Calculated properties

r2SCAN+rVV10 run on antipolar orthorhombic (Pbca) ZrO2 with La on 3.12% of the cation sites, Sc on 3.12% of the cation sites and compensating vacancies on 1.56% of the O sites, stress-free, one quasi-random Zr30LaScO63 cell finished: La effective coordination number = 6.3, d_mean(La), bond length = 2.403 Å, Zr effective coordination number = 6.7, d_mean(Zr), bond length = 2.146 Å, Sc effective coordination number = 6.7, d_mean(Sc), bond length = 2.171 Å
r2SCAN+rVV10 run on La-doped antipolar orthorhombic Pbca HfO₂ with 6.25% La on the cation sites and 1.56% charge-compensating O vacancies on the O sites, epitaxial constraint: polar phase (111), biaxial strain +1%, orientation of lowest energy for this phase, 1 SQS, Hf₃₀La₂O₆₃ finished: La effective coordination number = 6.6, d_mean(La), bond length = 2.398 Å, Hf effective coordination number = 6.7, d_mean(Hf), bond length = 2.139 Å, O effective coordination number = 3.4, d_mean(O), bond length = 2.143 Å